compound	space group	case	method	remark	result
Si3C5	No. 215	Al(C) center (next to 1 C), sublattice concentration 1/40	PBEsol	doubtful: the moment doesn't fit the electron count, so bands are partly filled on this k-mesh	net spin magnetic moment per cell 0.778 μB; largest local spin magnetic moment μ_spin 0.026 μB
AuCu4	R-3m	(10-11) surface, 4.6 Å film	LDA	-	average nearest-neighbor distance ⟨dNN⟩ 2.415 Å; height difference between the highest and lowest nuclei in the film 3.521 Å; minimum nearest-neighbour distance 2.369 Å
AuCuSnBi	P3m1	-	PET-OMat-S (machine-learned potential)	-	lowest zone-center optical phonon frequency (negative if imaginary) 61.38 1/cm
In3AlC2O2	No. 156	-	PBEsol	doubtful: the cell and its end members may not have kept one structure	mixing enthalpy with respect to P3m1 In2CO and P3m1 Al2CO 129.1 meV/atom